First-principles data

Compound	Space group	Case	Method	Remark	Result
Sr2Cu	I4/mmm	-	mBEEF	doubtful: it includes the strain energy of another functional's geometry	formation energy 0.02 eV/atom
Mg2Ge2PAs3	P1	-	HSE06	-	unit-cell parameter a 5.885 Å; b-axis length 5.926 Å; cell length c 6.874 Å; D_calc 3.902 g/cc; average nearest-neighbor distance ⟨dNN⟩ 2.425 Å; average nearest-neighbor distance around Ge (CN = 4) 2.409 Å
(101) tetragonal In2Pd4La surface	I4/mmm, tetragonal	4.4 Å film	r2SCAN+SOC	-	work function φ 4.36 eV
SrInAlTe4	-	(100) film, about 12 Å thick (on the ordered crystal's own axes), with Se for the outermost Te	HSE06	-	computed Eg (direct) 2.126 eV
Ba4SrAu	P21/m	(010) surface, 8.4 Å film	PBEsol	-	computed bandgap energy 0.00 eV
tetragonal Al6Ni5Pt	P4/mmm, tetragonal	-	HLE17	-	density of states within about 0.4 eV of the Fermi energy 0.341 states/eV per atom
SnPS3	P21/c	Se substituting for P, 1 in 8	r2SCAN	-	mean dopant–neighbour distance over the 4 closest atoms 2.383 Å
LaRh2B2N	I4/mmm	Cl substituting for N, 1 in 5	PBEsol	-	substitutional energy 1.85 eV